| formula | case | theory | remark | average electrostatic potential at the atoms of layer 5 relative to those of layer 4 (layers numbered from the bottom) [mV] | interlayer electron transfer from layer 4 up to layer 5 [×10¹² cm⁻²] |
|---|---|---|---|---|---|
| a 5-layer stack of MoSe2 in AbA BcB CaC BcB AbA stacking | sites lettered from the bottom, anions in capitals | r2SCAN+rVV10 | not checked against measurements | 40.6 | -1.42 |